DFT results

Calculations on a Zn atom (bonded to 4 O; 3.53 Å from the defect) at an O vacancy holding one H (charge -1; as H on metal; the missing O was bonded to 1 In, 1 Ga and 1 Zn; nearest metals Ga at 1.8 Å, Zn at 2.1 Å, In at 2.7 Å, In at 3.0 Å and Zn at 3.0 Å) in amorphous oxide with a metal composition of In:Ga:Zn = 5:1:6 with DFT (r2SCAN) (remark: such values missed their lab check; a learned potential made the glass; it may ionize in a larger cell; metals trap two of the electrons, and in HSE06 such forms are almost never as stable as charge +1; includes a lasting rearrangement of the glass) yield an electric quadrupole interaction constant C_Q(⁶⁷Zn) of 14.6 MHz and a quadrupolar asymmetry parameter η_Q of 0.42.
Calculations on a Zn atom (bonded to 5 O; 2.53 Å from the defect) at interstitial H (charge -1; as a hydroxyl; nearest metals Zn at 2.5 Å, In at 2.6 Å, Zn at 2.6 Å, Zn at 2.9 Å and Zn at 3.0 Å) in amorphous oxide with a metal composition of In:Ga:Zn = 1:1:2 with DFT (r2SCAN) (remark: such values missed their lab check; a learned potential made the glass; it may ionize in a larger cell; metals trap two of the electrons, and in HSE06 such forms are almost never as stable as charge +1; includes a lasting rearrangement of the glass; the sign means little, as η is near 1) yield an electric quadrupole interaction constant C_Q(⁶⁷Zn) of 11.6 MHz and a quadrupolar asymmetry parameter η_Q of 0.91.
Calculations on a Zn atom (bonded to 4 O; 3.50 Å from the defect) at an O vacancy (charge +2; the missing O was bonded to 3 Ga; nearest metals Ga at 2.5 Å, Ga at 2.6 Å, Ga at 2.8 Å, Zn at 3.5 Å and Ga at 3.6 Å) in amorphous oxide with a metal composition of In:Ga:Zn = 1:2:1 with DFT (r2SCAN) (remark: such values missed their lab check; a learned potential made the glass; includes a lasting rearrangement of the glass; the sign means little, as η is near 1) yield an electric quadrupole interaction constant C_Q(⁶⁷Zn) of -12.7 MHz and a quadrupolar asymmetry parameter η_Q of 0.93.
With LAK on r²SCAN geometries, we obtain for a Zn atom (bonded to 4 O; 2.53 Å from the defect) at interstitial H (charge -1; as a hydroxyl; nearest metals Ga at 2.4 Å, Ga at 2.5 Å, Zn at 2.5 Å, Ga at 2.8 Å and In at 2.8 Å) in amorphous InGaZnO4 generated with a cooling rate of 3 K/ps (remark: such values missed their lab check; a learned potential made the glass; the structure isn't a minimum in HSE06; metals trap two of the electrons, and in HSE06 such forms are almost never as stable as charge +1; includes a lasting rearrangement of the glass; the sign means little, as η is near 1) an electric quadrupole interaction constant C_Q(⁶⁷Zn) of 23.9 MHz.